WPt4Cu (C2/m) / r²SCAN / electronic density of states N(E$_{F}$) with SO coupling 0.54 per eV per atom / E$_{coh}$ with spin-orbit coupling 5.55 eV per atom
Sr$_{3}$AgGa (Cmcm) / r2SCAN+rVV10 / lightness in the CIE L*a*b* color space 78 / CIELAB a* 6 / b* coordinate in CIELAB colour space 7 / chroma in the CIE L*a*b* colour space 9
CaMgIr$_{2}$Ga$_{2}$ (P$\bar{3}$m1) / r²SCAN / orbital-resolved DOS at E$_{F}$ for Ca 3d (eV⁻¹ per Ca atom) 0.23 / orbital-resolved DOS at E$_{F}$ for Ir 5d (eV⁻¹ per Ir atom) 0.30 / orbital-resolved DOS at E$_{F}$ for Ga 4s (eV⁻¹ per Ga atom) 0.055 / orbital-resolved DOS at E$_{F}$ for Ga 4p (eV⁻¹ per Ga atom) 0.33
Ti2BiS (R3m) / r²SCAN / ⟨V$_{Bader}$⟩(Ti) 11.2 Å^3 / ⟨V$_{Bader}$⟩(Bi) 30.7 Å^3 / ⟨V$_{Bader}$⟩(S) 21.1 Å^3